First-principles data

Q: What does r2SCAN give for Ti₃Y [P6₃/mmc, #194] (on the lattice of YZr3) (remark: doubtful)?
A: The resistivity ρ at 300 K is 160.7 micro-ohm cm.

Q: What does PBEsol give for MgOSc₃ [Pmmm, #47]?
A: The resistivity ρ at 300 K is 24.4 micro-ohm cm.

Q: What does PBEsol give for Ag2Sn [C2/c]?
A: The resistivity ρ at 300 K is 15.6 micro-ohm cm.

Task: estimate the PBEsol result for AlN₂Ta₂V [P4/nmm, #129].
Answer: resistivity ρ at 300 K 43.9 micro-ohm cm